First-principles data

Within HSE06, Pd₄Ag₅ (Immm, orthorhombic) (+3% biaxial (100) strain at constant perpendicular cell length) is found to have a computed band gap of 0.0 eV.

Within HSE06, an atomically thin sheet of Hf₃TiS₈ (in-plane εxx = εyy = -3%) is found to have a conduction band minimum below the vacuum level of 5.3 eV.

Within r²SCAN, GeTeF₆ (R3̄, rhombohedral) (at a pressure of 5 GPa) is found to have a harmonic mean of the directional hole effective masses of 0.474 m_e.

Within PBEsol, RbAlS₂ (P4₂/m, tetragonal) is found to have an optical extinction coefficient at a wavelength of 193 nm of 1.228.

C₁₀F₈N₂ (P2₁/c, monoclinic) was studied in r²SCAN+rVV10+SOC, where its computed Eg (direct) equals 3.204 eV.

Within PBEsol, V₄AlSn (I422, tetragonal) is found to have a frequency of the lowest Γ-point optical mode (negative values denote imaginary frequencies) of 69.83 cm^-1.

Within r²SCAN+SOC, Y₂CuZn₄Ga₃ (P4̄m2, tetragonal) (-1% (100) biaxial strain) is found to have a V/N of 17 Å³/atom.

Within HSE06+D3, LiAg₂PCl₆ (R3, rhombohedral) (-1% (0001) biaxial strain) is found to have an out-of-plane strain normal to (0001) of 1.527 %.

Within LDA, C₃H₅N₉ (P1̄, triclinic) (at a pressure of 1.5 GPa) (remark: doubtful) is found to have a harmonic mean of the directional hole effective masses of 4.828 m_e.

Within PBEsol, CaGd3Cd12 (P-6m2) is found to have a D(E) averaged from about 0.4 eV below to about 0.4 eV above EF of 0.926 states/eV per atom, a spin polarization ratio near the Fermi energy of -44.16 % and a largest local magnetic moment (spin contribution) of 7.127 μB.

Ca₅TaSb₃O₁₅ (P3m1, trigonal) was studied in r²SCAN, where its formation energy per atom equals -2.6 eV atom⁻¹.

Na2GaI3 (C2/c) was studied in r²SCAN, where its harmonic mean of the directional hole effective masses equals 0.644 m_e and its ΔE relative to the Immm configuration equals -0.451 meV atom⁻¹.

In₂CaF₄ (I4/mmm, tetragonal) was studied in HSE06, where its computed Eg (direct) equals 2.800 eV and its median energy of optical excitations equals 3.914 eV.

MoPt3Co2 (P-6m2) was studied in PBEsol+SOC, where its magnetic moment per atom equals 0.7 μB/atom.

TaCoIr (P6₃/mmc, hexagonal) was studied in BEEF-vdW, where its V/N equals 14 Å³/atom.

Within r²SCAN, Hf₂Mo₂TiO₁₀ (R3m, rhombohedral) is found to have a magnetic moment per atom of 0.3 μB/atom.